Simulation summary

Compound & Symmetry & Functional & Calculated E_g^dir − E_g (TASK) [eV] \\
\hline
orthorhombic MgGeN₂ & Pna2₁, #33 & TASK & 0.00 \\